Simulation summary

## W substituting for Al at the Σ3 (111)[1-10] symmetric tilt grain boundary in CsCl-type RhAl, one solute atom per 0.61 nm²
PBEsol results
remark: not checked against measurements
segregation energy from a substitutional site in bulk RhAl (negative if bound) (most stable site): -0.46 eV

## WO3 (#14), Ti at an interstitial site (Ti_i)
HSE06 results
remark: a lower state may be missing; a less sure level; less sure for a partly filled d or f shell; the host's gap is unsure; this method missed its lab check
transition level above valence band (+4/+3): 2.93 eV
transition level below conduction band (+4/+3): 0.18 eV